O-transfer step from adsorbed CF<sub>2</sub>O to the Rh(111) surface, CF<sub>2</sub>O* → CF<sub>2</sub>* + O*; optB88-vdW//rev-vdW-DF2 (remark: the same calculation in rev-vdW-DF2 missed its lab check); activation barrier from the adsorbed reactant 0.95 eV; energy of the transition state relative to the gas-phase reactant 0.34 eV